[HSE06] CaMnO2Cl (C2/m): computed Eg (direct) = 3.03 eV
[HSE06] K2AuP (Cmcm): computed Eg (direct) = 1.50 eV